First-principles data

Calculations on CdSbAs in R3m, No. 160 with DFT (PBEsol) yield a volume per atom of 24 A^3/atom.
Calculations on TaRuNi4 in F-43m, No. 216 with HISS (remark: doubtful: the run may have ended in a false, metastable or unconverged electronic or spin state; without LO-TO splitting) yield a maximum zone-center phonon frequency (no LO-TO splitting) of 499 cm⁻¹.